Formula, System, Functional, Remark, Result
cubic zinc-blende GaN with 12.5% of the cations substituted by B, "stress-free, one quasi-random Ga42B6N48 cell", r2SCAN, not checked against measurements, a-axis length 4.389 Å
NHNH* dissociation to 2 NH* on Ru(10-11), -, RPBE//rev-vdW-DF2, not checked against measurements, ΔE_r (each adsorbed species calculated separately) -1.67 eV